| compound | case | theory | remark | result |
|---|---|---|---|---|
| ZnEt2 adsorbed on fluorinated monoclinic ZrO2(001), with 7.5 bridging F per nm² | coverage 0.93 per nm², intact | r2SCAN+rVV10 | - | net Bader charge of the adsorbate 0.11 e; E$_{vac}$(after adsorption) − E$_{vac}$(before adsorption) -0.32 eV |
| interstitial H in amorphous In-Hf oxide (In:Hf = 5:1) | 155-atom sample no. 3 | HISS + transition-state theory with r2SCAN prefactors | a learned potential made the glass; the activation energy is too high, to judge by measurements on In-Ga-Zn oxides | activation energy for defect diffusion (charge +1, 100–400 °C) 1.24 eV; Arrhenius pre-exponential of the diffusivity as log10(D$_{0}$ in cm²/s), q = +1, T = 100–400 °C -1.2 |
| otherwise clean Si(001)-2×1, with its top layer of Ge | reaction Ga(C2H5)2* → GaC2H5* + H* + C2H4(g) (β-hydride elimination; the group's β H atom goes to a surface Ge atom that is three or more bonds from its site) at the two atoms of one dimer (Ge-Ga(C2H5)2 and Ge-H), 2.36 nm² cell | transition-state theory on rev-vdW-DF2//r2SCAN+rVV10 | not checked against measurements; the surface rearranged as it relaxed | decadic logarithm of the unimolecular rate constant in s⁻¹ for barrier crossing at 400 °C 6.9; decadic logarithm of the unimolecular rate constant in s⁻¹ for barrier crossing at 600 °C 8.1; decadic logarithm of the unimolecular rate constant in s⁻¹ for barrier crossing at 800 °C 9.0; decadic logarithm of the unimolecular rate constant in s⁻¹ for barrier crossing at 1000 °C 9.5 |
| elementary step SiCl$_{4}$* → SiCl$_{3}$* + Cl* on RuSi(110) (CsCl structure, Ru/Si termination) precovered with 12.3 O nm⁻² | surface cell area 0.97 nm² | r2SCAN+rVV10//rev-vdW-DF2 | the same calculation in rev-vdW-DF2 missed its lab check on clean surfaces' barriers; the surface itself rearranges; the layer rearranges into a lower form than its reference; an adsorbed state may be short-lived; the layer has a lower arrangement that the search missed; counts from the reactant's rearranged layer; the search may have missed a lower arrangement of the layer; may include a further rebuilding of the surface; only an estimate, as no saddle converged; DFT didn't follow the whole path | intrinsic activation energy of the surface step, from the adsorbed reactant 2.20 eV |
| interphase-boundary diffusion of Mn along coincidence-matched Rh(111)/β-Si$_{3}$N$_{4}$(0001) | coincidence-site match of 25:3 surface cells, θ = 30°, Si$_{3}$N$_{4}$ strain 2%, 2% | RPBE | the same calculation in r2SCAN missed its lab check; an idealized interface | segregation energy from the energetically most favorable site in bulk rhodium (negative if exothermic) -0.33 eV |
| a-SiO$_{2}$ terminated by OH at an areal density of 4.1 nm⁻² | band of the Ru-C stretch of CH bonded to two C and Ru (the higher in wavenumber of 2 such; 2 modes per cell) at the reacting site before the step O-H* + O-Ru(EtCp)* → (O)2Ru* + EtCpH (earlier: Ru(EtCp)(dmpd) binds at O-H and loses dmpd as Hdmpd; dmpd = 2,4-dimethylpentadienyl), cell area 1.5 nm² | r2SCAN+rVV10 | one small patch, and a learned potential made the glass | average length of the stretching bonds 2.096 Å; Cartesian harmonic force constant k coupling the two atoms along their bond 9.5 eV/Å² |
| ordinary Si-O bond near the interface of SiO$_{2}$ with Si(001) | 0.7 Å into the amorphous SiO2 from interface 1, total charge 0, reaction: Si-O + NH3 → Si-NH2 + H-O | HSE06 | one path at one site in one model; the bonds that change differ from those named; not checked against measurements | energy of the initial state with respect to the neutral site plus free NH$_{3}$ -0.30 eV; transition-state energy, E$_{TS}$, with the bare neutral site and NH$_{3}$ in the gas phase as the energy zero 2.16 eV; E$_{FS}$ relative to neutral site + NH$_{3}$(g) 1.42 eV |
| Ru/o-Hf$_{0.5}$Zr$_{0.5}$O$_{2}$/Ru stack in short circuit ((111)-oriented Pca2_1 film, (0001)-oriented metal) | 6 cation planes thick, ordered alloy, hcp Ru strained to fit the film, abrupt single-domain model, polarization counted from cubic fluorite, with Sc in place of all the outermost cations and 1/2 O removed for each outermost cation at its top interface, polarized toward the top interface, at the interface that the polarization points away from | r2SCAN+rVV10 | not checked against measurements | number of contacts from film O to electrode Ru, normalized by interface area 11.0 per nm²; shortest O(film)–Ru(electrode) distance 1.98 Å; avg. contact length, film O to electrode Ru 2.18 Å; number of contacts from film Zr to electrode Ru, normalized by interface area 17.7 per nm²; shortest Zr(film)–Ru(electrode) distance 2.96 Å; avg. contact length, film Zr to electrode Ru 3.45 Å |
| Ga-Zn-O in the amorphous phase (Ga:Zn at. ratio 1:1) | Ga atom (with a share of the trapped electrons; neighbours O at 1.85, 1.86 and 1.94 Å; nearest metal Ga at 2.31 Å; 1.98 Å from the defect) at an O vacancy holding one H (charge -1; as H on metal; the missing O was bonded to 2 Ga and 1 Zn; nearest metals Ga at 1.4 Å, Ga at 2.0 Å, Zn at 2.0 Å, Ga at 3.3 Å and Ga at 3.5 Å) | r2SCAN ΔSCF | not checked against measurements; a learned potential made the glass; metals trap two of the electrons; includes a lasting rearrangement of the glass; without the cell's charged background, about 0.2 eV higher per unit of positive charge | gallium 2p core-level binding energy minus its mean value in the film without defects -0.61 eV |
| Rh(EtCp) adsorbed on Rh(100) | - | RPBE//rev-vdW-DF2 | the same calculation in rev-vdW-DF2 missed its lab check | formation energy with Rh(s), CH$_{4}$(g) and H$_{2}$(g) as reference states 7.19 eV |
| gaseous CuCl(NCMe) | name: (acetonitrile)chlorocopper | G0W0@ωB97X-D3(BJ)//ωB97X-D3(BJ) | not checked against measurements | negative of the energy of occupied level 7 relative to vacuum, counted from the highest, degenerate levels grouped 17.0 eV; negative of the energy of occupied level 8 relative to vacuum, counted from the highest, degenerate levels grouped 17.5 eV; negative of the energy of occupied level 9 relative to vacuum, counted from the highest, degenerate levels grouped 19.0 eV; negative of the energy of occupied level 10 relative to vacuum, counted from the highest, degenerate levels grouped 22.2 eV; negative of the energy of occupied level 11 relative to vacuum, counted from the highest, degenerate levels grouped 26.5 eV; negative of the energy of occupied level 12 relative to vacuum, counted from the highest, degenerate levels grouped 30.7 eV |
| Mn diffusion along the coincidence interface of Cu(111) with two sheets of 2H-MoS2 | coincidence-site match of 19:12 surface cells, θ = 6.6°, MoS$_{2}$ strain -0.2%, -0.2% | r2SCAN+rVV10 | the same calculation in r2SCAN missed its lab check; an idealized interface | energy barrier for migration along [$\bar{1}$01] of the pair formed by Mn on a Cu site and a Cu vacancy 0.89 eV; energy barrier for migration along [1$\bar{2}$1] of the pair formed by Mn on a Cu site and a Cu vacancy 0.89 eV; energy barrier for Mn interstitial or interstitialcy migration along [$\bar{1}$01] 1.06 eV; energy barrier for Mn interstitial or interstitialcy migration along [1$\bar{2}$1] 1.06 eV |